Computed values

ωB97M-V/SMD//B3LYP-D4 gives rupture of the silicon–oxygen bond of the low-k organosilicate model compound Si(CH3)(OH)2-OSiH3 by the combined action of HF and H3O⁺ in an aqueous medium (3 additional explicit water molecules, 1 M preassociated etchant, associative pathway) (remark: this method missed its lab check; the change with temperature is unreliable) a ΔG‡(80 °C, largest rise from reactants or any earlier minimum) of 73.8 kJ mol⁻¹ and a log10(k_Eyring/s⁻¹) per bond at 80 °C with 1 mol/L pre-associated etchant of 2.0.
ωB97M-V/SMD//B3LYP-D4 gives the aqueous etch step in which HF plus H3O⁺ breaks the Si-O bond of Si(OH)F2-OH (3 additional explicit water molecules, 1 M preassociated etchant, associative pathway) (remark: this method missed its lab check; the change with temperature is unreliable) a ΔG‡(80 °C, largest rise from reactants or any earlier minimum) of 56.2 kJ mol⁻¹ and a log10(k_Eyring/s⁻¹) per bond at 80 °C with 1 mol/L pre-associated etchant of 4.6.
ωB97M-V/SMD//B3LYP-D4 predicts that the aqueous cleavage of the Si-Si bond of Si(SiH3)(PH2)(OH)-SiH3 (a cluster model of silicon with phosphorus) by F⁻ (3 extra explicit H2O, [etchant] = 1 M, associative pathway) (remark: this method missed its lab check; the change with temperature is unreliable) has a ΔG‡(80 °C, largest rise from reactants or any earlier minimum) of 76.0 kJ mol⁻¹ and a log10 of the per-bond transition state theory rate in s⁻¹ at 80 °C in 1 M etchant of 1.6.
ωB97M-V/SMD//B3LYP-D4 gives Si-O bond breaking by HF(aq) in SiO2 modeled as a Si(OSiH3)3-OSiH3 cluster (3 extra explicit H2O, [etchant] = 1 M, associative pathway) (remark: this method missed its lab check; the change with temperature is unreliable) a ΔG‡(80 °C, largest rise from reactants or any earlier minimum) of 77.4 kJ mol⁻¹ and a log10 of the per-bond transition state theory rate in s⁻¹ at 80 °C in 1 M etchant of 1.4.
ωB97M-V/SMD//B3LYP-D4 predicts that the aqueous cleavage of the Si-N bond of SiF-NH at a corner of the cage Si4(NH)6, whose other corners bear H (a cluster model of silicon nitride) by HF2⁻ (3 further explicit waters, etchant at 1 mol/L, associative path) (remark: this method missed its lab check; the change with temperature is unreliable; ωB97M-V's Si-N barriers are far below those from measured etch rates) has a ΔG‡(80 °C, largest rise from reactants or any earlier minimum) of 45.8 kJ mol⁻¹ and a log10 of the per-bond transition state theory rate in s⁻¹ at 80 °C in 1 M etchant of 6.1.
ωB97M-V/SMD//B3LYP-D4 predicts that the aqueous cleavage of the B-N bond of B(OH)2-NHBH2 (a cluster model of boron nitride) by HF with H3O⁺ (3 additional explicit water molecules, 1 M preassociated etchant, associative pathway) (remark: this method missed its lab check; the change with temperature is unreliable) has a ΔG‡(80 °C, largest rise from reactants or any earlier minimum) of 69.6 kJ mol⁻¹ and a log10(k_Eyring/s⁻¹) per bond at 80 °C with 1 mol/L pre-associated etchant of 2.6.
ωB97M-V/SMD//B3LYP-D4 predicts that the aqueous oxidation of the Si-Ge bond of SiH(OH)2-GeH3 (a cluster model of SiGe) by H2O2 (3 further explicit waters, etchant at 1 mol/L, multistep oxidation) (remark: this method missed its lab check; the change with temperature is unreliable; ωB97M-V's barriers for Ge and SiGe are far above those from measured etch rates) has a ΔG‡(80 °C, largest rise from reactants or any earlier minimum) of 106.2 kJ mol⁻¹ and a log10 of the per-bond transition state theory rate in s⁻¹ at 80 °C in 1 M etchant of -2.8.
ωB97M-V/SMD//B3LYP-D4 gives the aqueous cleavage of the Si-N bond of Si(NH2)(OH)2-N(SiH3)2 (a cluster model of silicon nitride) by HF with H3O⁺ (3 further explicit waters, etchant at 1 mol/L, its parts already together, associative path) (remark: this method missed its lab check; the change with temperature is unreliable; probably overstates the barrier, as another protonated group would leave first; ωB97M-V's Si-N barriers are far below those from measured etch rates) a ΔG‡(80 °C, largest rise from reactants or any earlier minimum) of 25.9 kJ mol⁻¹ and a log10(k_Eyring/s⁻¹) per bond at 80 °C with 1 mol/L pre-associated etchant of 9.0.